{"compound": "single W atom on free-standing monolayer 1H-MoS2 with a V_MoS6 vacancy complex (one Mo and its six S neighbours missing)", "system": "adsorption geometry, 74-atom sheet under periodic boundary conditions", "method": "r2SCAN+rVV10", "highest filled level relative to the vacuum (on the atom's side) [eV]": -5.78, "lowest empty level relative to the vacuum (on the atom's side) [eV]": -5.42}
{"compound": "one Ru atom on a free-standing 1H-MoSe2 sheet with an O impurity on one Se site of the upper surface", "system": "adatom arriving from the upper side, at its relaxed position, 81-atom periodic layer", "method": "HSE06+rVV10 on r2SCAN+rVV10 geometries", "highest filled level relative to the vacuum (on the atom's side) [eV]": -5.24, "lowest empty level relative to the vacuum (on the atom's side) [eV]": -3.80}
{"compound": "single Ti atom on Se-deficient freestanding monolayer 1H-WSe2, one Se atom removed from the top surface", "system": "adatom arriving from the upper side, at its relaxed position, 80-atom periodic layer", "method": "r2SCAN+rVV10", "highest filled level relative to the vacuum (on the atom's side) [eV]": -4.98, "lowest empty level relative to the vacuum (on the atom's side) [eV]": -3.53}
{"compound": "single Bi atom on suspended h-BN monolayer with a tetravacancy centred on one N whose 6 edge atoms are substituted by O", "system": "adsorption geometry, 68-atom sheet under periodic boundary conditions", "method": "r2SCAN+rVV10", "highest filled level relative to the vacuum (on the atom's side) [eV]": -4.80, "lowest empty level relative to the vacuum (on the atom's side) [eV]": -2.38}
{"compound": "Fe/GaS monolayer with one upper-face S monovacancy (one Fe atom, no substrate)", "system": "adatom arriving from the upper side, at its relaxed position, 63-atom periodic layer", "method": "HSE06+rVV10 on r2SCAN+rVV10 geometries", "highest filled level relative to the vacuum (on the atom's side) [eV]": -5.78, "lowest empty level relative to the vacuum (on the atom's side) [eV]": -3.72}
{"compound": "Ti adatom on free-standing single-layer hexagonal BN with a four-atom vacancy (one N plus its three nearest neighbours) whose 6 rim atoms are singly H-terminated", "system": "adsorption geometry, 74-atom sheet under periodic boundary conditions", "method": "r2SCAN+rVV10", "highest filled level relative to the vacuum (on the atom's side) [eV]": -3.22, "lowest empty level relative to the vacuum (on the atom's side) [eV]": -1.87}
{"compound": "one Re atom on free-standing monolayer h-BN with an isolated B vacancy, rim-substituted by 3 O atoms", "system": "adsorption geometry, 71-atom sheet under periodic boundary conditions", "method": "r2SCAN+rVV10", "highest filled level relative to the vacuum (on the atom's side) [eV]": -4.25, "lowest empty level relative to the vacuum (on the atom's side) [eV]": -2.54}
{"compound": "one Au atom on free-standing monolayer 1H-WSe2 with a vacancy of one W and three of its Se neighbours (cut from the upper face)", "system": "where it lands from above, in a periodic sheet of 77 atoms", "method": "HSE06+rVV10 on r2SCAN+rVV10 geometries", "highest filled level relative to the vacuum (on the atom's side) [eV]": -5.23, "lowest empty level relative to the vacuum (on the atom's side) [eV]": -4.54}
{"compound": "single Ti atom on freestanding pristine monolayer HfS2 in the 1T phase", "system": "adsorption geometry, 48-atom sheet under periodic boundary conditions", "method": "HSE06+rVV10 on r2SCAN+rVV10 geometries", "highest filled level relative to the vacuum (on the atom's side) [eV]": -4.81, "lowest empty level relative to the vacuum (on the atom's side) [eV]": -4.44}
{"compound": "one Li atom on free-standing pristine monolayer 1H-WSe2", "system": "where it lands, in a periodic sheet of 81 atoms", "method": "r2SCAN+rVV10", "remark": "the spin state depends on the k-mesh", "highest filled level relative to the vacuum (on the atom's side) [eV]": -3.33, "lowest empty level relative to the vacuum (on the atom's side) [eV]": -3.25}
{"compound": "single Li adatom on free-standing pristine monolayer h-BN under 2% biaxial tensile strain", "system": "adsorption geometry, 72-atom sheet under periodic boundary conditions", "method": "HSE06+rVV10 on r2SCAN+rVV10 geometries", "highest filled level relative to the vacuum (on the atom's side) [eV]": -3.08, "lowest empty level relative to the vacuum (on the atom's side) [eV]": -1.74}
{"compound": "one Zr atom on a free-standing pristine MoSe2 monolayer with the trigonal prismatic 1H structure", "system": "adsorption geometry, 81-atom sheet under periodic boundary conditions", "method": "HSE06+rVV10 on r2SCAN+rVV10 geometries", "highest filled level relative to the vacuum (on the atom's side) [eV]": -4.02, "lowest empty level relative to the vacuum (on the atom's side) [eV]": -3.43}